First-principles data

Task: estimate the r2SCAN on HSE06 geometries result for a defect pair of a N-on-O substitution and a Zn-site vacancy in ZnO (charge 0, spin 1/2, about C1 symmetry, nucleus: Zn with 3 O at 1.96 to 1.99 Å and 1 N at 1.99 Å, 1.99 Å from the atom with the most spin) (remark: this charge is never the stable one; the sign means little, as η is near 1).
Answer: ⁶⁷Zn electric quadrupole coupling e²qQ/h 16.9 MHz

Task: estimate the DD-PBE0 on HSE06 geometries result for Sn on In's site next to a vacancy of In in InGaZnO4 [P2/m] (Ga and Zn ordered in rows, charge -1, spin 1/2, on the In site with 6 O at a mean 2.19 Å and the In site with 6 O at a mean 2.19 Å, about C1 symmetry, nucleus: Zn with 5 O at 1.97 to 2.20 Å, 2.02 Å from the atom with the most spin).
Answer: ⁶⁷Zn electric quadrupole coupling e²qQ/h -7.90 MHz and atomic spin population (Voronoi partitioning) 0.006 electrons

Q: What does DFT-HSE06 give for a defect pair of a substitutional N dopant and a substitutional Zn dopant in Si (charge 0, spin 1/2, about Cs symmetry, nucleus: Zn with 3 Si at 2.39 to 2.48 Å and 1 N at 2.40 Å, part of the defect, 2.48 Å from the atom with the most spin)?
A: The ⁶⁷Zn electric quadrupole coupling e²qQ/h is -32.7 MHz, the asymmetry parameter η is 0.47, the atomic spin population (Voronoi partitioning) is 0.124 electrons, the N_s↑ − N_s↓ in the atom's PAW sphere is -0.004 electrons, the integrated p spin density inside the atomic PAW sphere is 0.056 electrons and the N_d↑ − N_d↓ in the atom's PAW sphere is 0.009 electrons.